Calculated properties

Crystal & System & Functional & Remark & Result \\
\hline
W adatom on a freestanding WSi$_2$N$_4$ monolayer & - & r2SCAN+rVV10 + SOC & such values missed their lab check & transition level above valence band (+1/0) 0.73 eV; transition level below conduction band (+1/0) 1.50 eV; transition level relative to the vacuum level (+1/0) -4.49 eV; transition level above valence band (0/-1) 1.82 eV; transition level below conduction band (0/-1) 0.41 eV; transition level relative to the vacuum level (0/-1) -3.40 eV \\
H-phase Ti$_2$AlC & - & HSE06 & not checked against measurements & product ρλ of resistivity and mean free path (constant mean free path, along a) 12.5 ×10⁻¹⁶ Ω m²; product ρλ of resistivity and mean free path (constant mean free path, along c) 54.4 ×10⁻¹⁶ Ω m²; product ρλ of resistivity and mean free path (constant mean free path, averaged over directions) 16.8 ×10⁻¹⁶ Ω m² \\
tetragonal (P42/nmc) ZrO$_2$ co-doped with 12.5 at.% Ga and 12.5 at.% Nb (cation basis) & σ = 0, single SQS configuration, Zr$_{24}$Ga$_4$Nb$_4$O$_{64}$ & r2SCAN+rVV10 & the tetragonal cell is distorted, and is tetragonal only on average & effective coordination number of O 2.9; mean bond length of O 2.079 Å \\
amorphous TiO2 with 4.1 OH per nm² & reaction C4H9S* + H* → BuSH at a full inhibitor layer of butanethiol (bound by BuSH + OH* → C4H9S* + H2O; 2.7 per nm²), 1.46 nm² cell & r2SCAN+rVV10 & one patch of a glass that a learned potential made; the reference surface relaxed to a lower form & Bader charge of the reacting O atom at the transition state -1.19 e; Bader charge of the reacting Ti atom at the transition state 2.26 e; Bader charge of the reacting H atom at the transition state 0.53 e; Bader charge of the reacting S atom at the transition state -0.49 e \\